| crystal | space group | case | theory | remark | result |
|---|---|---|---|---|---|
| cassiterite (SnO2) | - | substitutional C impurity at the O site, charge -1, spin 1/2, about C2v symmetry, nucleus: O with 3 Sn at 2.03 to 2.10 Å, 3.0 Å from the atom with the most spin, mean of 4 alike | DD-PBE0 on HSE06 geometries | - | ¹⁷O Fermi contact term -9.40 MHz; ¹⁷O axial hyperfine parameter b with A∥ = a + 2b -2.37 MHz; ¹⁷O NQCC 6.38 MHz; Voronoi atomic spin population ρ 0.016 electrons |
| Ir(211) with adsorbed CH3CH2CH2CH3 | - | - | detailed balance with unit sticking on rev-vdW-DF2 | this method missed its lab check on binding energies | lg(k_des/s⁻¹) at T = 200 °C 8.3; lg(k_des/s⁻¹) at T = 300 °C 9.6; lg(k_des/s⁻¹) at T = 400 °C 10.4 |
| Ge-doped rutile TiO2 (1 Ge replacing Ti in 8 formula units) | - | P-1 film in (101) orientation, in-plane lattice locked to RuO2, ideal rutile coordinate system, one domain, fixed cell at 0 K | r²SCAN+rVV10 with PBEsol's Born charges and ε∞ | this method missed its lab check; undoped rutile TiO2 comes out much too soft | large-signal εr (E ⊥ film plane, ±1 MV/cm) 170; out-of-plane ΔP at 1 MV/cm 14.97 μC cm⁻²; dielectric energy storage density under a field of 1 MV/cm perpendicular to the film 8.15 J/cm³ |
| Ru on Hf's site in a stack of amorphous HfO2 between Ru(0001) electrodes | - | 2.1 Å from the outermost electrode layer at interface 1, site with 5 O + 3 Ru nearest neighbours, areal density 10.5×10¹³ cm⁻² | PBEsol | one site in one model; includes another atom's leaving its site | defect-induced gain in Bader electrons of the electrode -1.05; qB(Ru), the net Bader charge 0.68 e |
| β-Si3N4 | P63/m | substitutional C impurity at the N site adjacent to a substitutional Ge impurity at the Si site, 0 charge state, spin-1/2, at the N site with 3 Si neighbors at an average distance of 1.73 Å, near-Cs symmetry | HSE06 | - | summed spin population Σρ(C) 0.74 electrons; summed spin population Σρ(Ge) 0.01 electrons; summed spin population Σρ(N) 0.21 electrons; summed spin population Σρ(Si) 0.04 electrons |
| adsorbed TaBr4 on Si-terminated TaSi2(10-12) | - | - | RPBE//rev-vdW-DF2 | the same calculation in rev-vdW-DF2 missed its lab check on binding energies | adsorption Gibbs free energy ΔG_ads(T, p) at T = 200 °C and p = 10 Pa, harmonic approximation 0.07 eV; adsorption Gibbs free energy ΔG_ads(T, p) at T = 300 °C and p = 10 Pa, harmonic approximation 0.36 eV; adsorption Gibbs free energy ΔG_ads(T, p) at T = 400 °C and p = 10 Pa, harmonic approximation 0.65 eV |
| gas-phase reaction ReCl2 → ReCl + Cl | - | - | PBE0-D3(BJ) | a ground state's spin is unsure | bond dissociation enthalpy (BDE) at 298 K 474.8 kJ/mol; ΔS_rxn at 298 K and 1 bar 125 J/(mol K) |
| H-passivated Si(001)-(2×1) with +1.5% biaxial in-plane strain | - | reaction Si2H6(g) + H* → SiH3* + SiH4(g) (exchange with a surface group; the molecule's Si atom gives one of its own H atoms to the leaving group, and takes the surface's) at a surface Si atom, 2.44 nm² slab cell | RPBE//r²SCAN+rVV10 | not checked against measurements | ΔE_ads before reaction (negative if bound) 0.37 eV; reaction energy from separated reactants to separated products -0.11 eV; energy of the adsorbed products relative to the separated reactants, before desorption 0.09 eV; desorption energy of the gas-phase product -0.20 eV |
| the gas-phase reaction GaCl(NH2)2 → Ga(NH2)2 + Cl | - | - | ωB97M-V//PBE0-D3(BJ) | not checked against measurements | bond dissociation enthalpy (BDE) at 298 K 444.4 kJ/mol; reaction free energy at 298 K and 1 bar 406 kJ/mol; reaction free energy at 500 K and 1 bar 380 kJ/mol; reaction free energy at 700 K and 1 bar 354 kJ/mol |
| the reaction cyclo[C(CH2CH3)(O)CCCHCHCH]* → CH3CH2C(O)CCCHCHCH* on Mo(321) | - | - | r²SCAN+rVV10//rev-vdW-DF2 | not checked against measurements | reaction energy at infinite separation of the adsorbed species -0.31 eV |
| AlMe3 adsorbed on Ge(100)-(2×1), with one OH and one H on each dimer, and every OH on the same side of the row | - | coverage 0.78 per nm², reacted: split into AlC2H7O (with OH from the surface, on O) and CH3 (on Ge), 1 Al-C bond opened | RPBE-D3//r²SCAN+rVV10 | not checked against measurements; counts from the monomer, though the vapour can be largely dimers; other products may be lower | reactive adsorption energy E_ads vs. gas-phase adsorbate (more negative = stronger binding) -2.29 eV |
| adsorbed HCO on Rh(111) with preadsorbed C at 4.0 atoms/nm² | - | simulation cell of 1.01 nm² in the surface plane | r²SCAN+rVV10//rev-vdW-DF2 | the same calculation in rev-vdW-DF2 missed its lab check on clean surfaces; an adsorbed state may be short-lived; the slab's lower magnetic state isn't used | ΔE_ads relative to the clean surface (positive = weaker adsorption) 0.24 eV |
| 4H-SiC | P63mc | substitutional Mg impurity at the Si site, 4H polytype, charge +1, spin 3/2, on the quasi-cubic site of Si, about C3v symmetry, nucleus: C with 3 Si at 1.86 Å and 1 Mg at 2.16 Å, with the most spin, mean of 4 alike | r²SCAN on HSE06 geometries | in a test radical the isotropic part was over 25% off the all-electron value | isotropic ¹³C hyperfine coupling constant 20.8 MHz; dipolar ¹³C hyperfine coupling constant T (A∥ = a_iso + 2T) 13.3 MHz |
| pristine GaN(10-10) | - | C atom (in CH3O; bonded to 3 H and O) of reacted MeOH (split into CH3O (on Ga) and H (on N)), adsorbed at a surface density of 1.01 × 10¹⁴ per cm² | HSE06 ΔSCF on r²SCAN+rVV10 geometries | its lab check passed, but had no case like this; other products may be lower | EB(C 1s) (adsorbate-free surface E_vac = 0, calibrated to one experimental line) 290.23 eV |
| fragmentation of gaseous SbCl2(NCO)⁺ to SbCl(NCO)⁺ and a neutral Cl atom | - | - | ωB97M-V//ωB97X-D3(BJ) | not checked against measurements | dissociation energy (T = 0 K) 1.29 eV |
| MgO | - | substitutional Pd impurity at the Mg site | r²SCAN | - | Bader charge of the Pd atom in charge state +2 1.40 e; Bader charge of the Pd atom in charge state +1 1.16 e; Bader charge of the Pd atom in charge state 0 0.88 e; Bader charge of the Pd atom in charge state -1 0.39 e; Bader charge of the Pd atom in charge state -2 -0.23 e |
| TiN(111) covered by a complete O layer continuing the N sublattice, with H on one third of the O atoms | - | reaction O-H* + HfCpCl3 → O-HfCl3* + CpH (HfCpCl3 = trichloro(cyclopentadienyl)hafnium), lateral cell area: 0.93 nm² | RPBE//r²SCAN+rVV10 | not checked against measurements | reaction energy to the adsorbed products, relative to the separated reactants -0.06 eV; reaction energy from the separated reactants to the separated products -0.29 eV; E_des of the gaseous product -0.23 eV |
| •Si≡O_3 centre near the polar-face 4H-SiC/SiO2 interface | - | 4.6 Å into the amorphous SiO2 from interface 1, the Si face, (0001), of 4H-SiC against SiO2, total charge 0, reaction: Si-H + H2O → Si-OH + H2 | RPBE | one path at one site in one model; not checked against measurements | IS energy vs. isolated neutral passivated site + H2O(g) 0.26 eV; E(TS) w.r.t. isolated passivated site (q = 0) + gas-phase H2O 1.93 eV; relative energy of the final state (zero = neutral passivated site alone + H2O gas) -0.40 eV |
| zinc-blende GeSi | F-43m | W on Si's site, ordered model, neutral, 2 unpaired electrons, 1e20 defects/cm³ | HSE06 (partly with r²SCAN force constants) + T-matrix and Boltzmann transport | the same calculation in r2SCAN missed its lab check; leaves out scattering by the defect's spin or reorientation; from a small supercell, whose images affect the defect strongly; the real, disordered material conducts heat much less well | mean phonon relaxation rate due to defect scattering at 0.5 THz 0.066 ns⁻¹; mean phonon relaxation rate due to defect scattering at 1 THz 1.5 ns⁻¹; mean phonon relaxation rate due to defect scattering at 1.5 THz 22 ns⁻¹; mean phonon relaxation rate due to defect scattering at 2 THz 290 ns⁻¹; mean phonon relaxation rate due to defect scattering at 3 THz 110 ns⁻¹; mean phonon relaxation rate due to defect scattering at 4 THz 78 ns⁻¹ |
| Ce-doped polar orthorhombic ZrO2 (Pca2₁) with Ce on 12.5% of cation sites | - | cell and ions relaxed to zero stress, single Zr28Ce4O64 SQS cell | LDA | not checked against measurements | one third of the trace of the optical dielectric tensor 5.80 |
| (110)-oriented TiO2/ZrO2 superlattice in the rutile structure | - | 1 and 1 cation planes in turn, stress-free, space group Pc, the ideal rutile cell's axes a ≤ b | PBEsol | the same calculation in PBEsol on the r2SCAN+rVV10 structure missed its lab check | optical dielectric constant along the a axis 5.56; clamped-ion permittivity along the b axis 5.56; ε∞ (E ∥ c) 6.36 |
| Y,Ge-codoped polar orthorhombic (Pca2_1) ZrO2 with Y on 6.25% and Ge on 3.12% of the cation sites and compensating vacancies on 1.56% of the O sites | - | 0 GPa, one Zr29Y2GeO63 quasirandom supercell, spatially uniform +P to −P switching, tetragonal pathway | HSE06 on r²SCAN+rVV10 geometries | not checked against measurements | energy barrier for polarization reversal 32.1 meV per formula unit |
| HNEtMe adsorbed on α-cristobalite SiO2(101) with 2.4 OSiMe3 and 2.4 OH per nm² | - | intact molecule, surface coverage 0.61 nm^-2 | rev-vdW-DF2//r²SCAN+rVV10 | not checked against measurements; distant slab atoms move, so it may depend on the cell's size; one of several forms of this termination | binding energy to the surface (negative if bound) -0.70 eV |
| CoCl2 + O2 + CH3OH thermal ALD of Co on an Co(0001) substrate, reactants dosed in the order listed | - | doses: 10 Pa for 2 s then 100 Pa for 10 s then 100 Pa for 10 s, with 5 s purges | a mean-field microkinetic model on rev-vdW-DF2 (worse than guessing on published processes) | this model missed its lab check; growth may be false or begin too cold, as the functionals may put it too far downhill; may miss an oxide, with no Hubbard U; no growth of Co, with solid Co3O4 favoured; that may be false, as this functional puts deposition too far uphill; growth may be false, as a reactant would probably just condense | net number of Co atoms deposited per unit area per cycle at 100 °C 0.00 atoms/nm²; net number of Co atoms deposited per unit area per cycle at 200 °C 0.00 atoms/nm² |